Calculated properties

| formula | space group | method | cell volume per atom [Å3/atom] |
|---|---|---|---|
| ZnCd$_{3}$As$_{8}$ | C222, No. 21 | PET-OMat-S (machine-learned potential) | 25.5 |
| WSTe | R3m | PET-MAD-S 1.6+D3(BJ) (machine-learned potential) | 21.1 |